Calculated properties

crystal	symmetry	system	functional	density of states N(E) averaged over approximately EF ± 0.2 eV [states/eV per atom]	average Fermi velocity [10⁵ m/s]
LaHF	F-43m	under 12 GPa pressure	PBE	0.429	4.256